Compound	Symmetry	Theory	Result
Bi2O2Te	P-3m1	hybrid DFT (HSE06)	enthalpy of formation -0.71 eV per atom
AlGa7Ca4O16	#4	DFT (r2SCAN)	mass density 4.28 g/cc; decomposition energy (negative if stable) -1 meV per atom; cohesive energy per atom 5.33 eV per atom